DFT results

compound & symmetry & method & result \\
\hline
rhombohedral Zn$_{17}$In$_{2}$ & R$\bar{3}$m & r2SCAN meta-GGA & reflectivity for light of wavelength 450 nm 88 %; reflectivity for light of wavelength 550 nm 88 %; reflectivity for light of wavelength 633 nm 86 %; reflectivity for light of wavelength 650 nm 86 % \\
orthorhombic AgIn$_{3}$Bi$_{2}$ & Cmcm & r2SCAN+rVV10 & ε$_{1}$ at 633 nm -23; absorptive part ε$_{2}$ of the complex permittivity for 633 nm light 36 \\